Simulation summary

1. strontium-doped P6₃mc ZnO with 1.39% substitution on the zinc sublattice (5.9×10²⁰ dopant atoms/cm³), neutral dopants in a periodic supercell, undoped r2SCAN lattice parameters, without SOC: r²SCAN (remark: not checked against measurements) theoretical band gap of the undoped host 1.232 eV, theoretical gap between the doped cell's filled and empty bands (at the sampled k-points) 1.269 eV
2. P63mc 4H-SiC with 1.56% substitution of C by Se (7.6×10²⁰ cm⁻³), periodic array of neutral dopants, hexagonal site beside 4 Si, at the undoped r2SCAN lattice, site symmetry m, no SOC: LAK on r2SCAN geometries (remark: not checked against measurements) theoretical band gap of the undoped host 3.008 eV